DFT results

Nb14VGa (space group #123) by DFT (r2SCAN) => states at the Fermi level 1.26 per eV per atom
Pd6BiSe (space group #166) by DFT (r2SCAN) => states at the Fermi level 0.56 per eV per atom
Ag6AlSn (space group #123) by DFT (r2SCAN) => states at the Fermi level 0.29 per eV per atom
In5Se (space group #123) by DFT (r2SCAN) => states at the Fermi level 0.32 per eV per atom
Y2FeSi2 (space group #71) by DFT (r2SCAN) => states at the Fermi level 0.46 per eV per atom
Y2CoPt (space group #38) by DFT (r2SCAN) => states at the Fermi level 0.79 per eV per atom
Sc4Cd3Al (space group P4/mmm) by DFT (r2SCAN) => states at the Fermi level 0.76 per eV per atom
SmPd2Si (space group #62) by DFT (r2SCAN) => states at the Fermi level 0.39 per eV per atom
Ca2Au5Ge2 (space group #123) by DFT (r2SCAN) => states at the Fermi level 0.25 per eV per atom
La2CoSe (space group #63) by r2SCAN+rVV10 => states at the Fermi level 0.38 per eV per atom
Y3MgN (space group #167) by DFT (r2SCAN) => states at the Fermi level 0.51 per eV per atom
Sc6Mg2Co (space group Amm2) by DFT (r2SCAN) => states at the Fermi level 0.86 per eV per atom